Computed values

PBE gives Ga6SbPTe4 (C2/m, no. 12) a formation energy per atom of -0.1 eV atom⁻¹.
PBE predicts that HfZr2TiO8 (Pmm2, no. 25) has a formation energy per atom of -3.2 eV atom⁻¹.